Calculated properties

LaPdCuSn2(100) slab (P4/nmm), 9.0 Å film; HSE; theoretical VBM–CBM gap 0.00 eV
Y2VIr3 (R-3m); HSE; DOS within ~0.4 eV of EF 0.449 states/eV per atom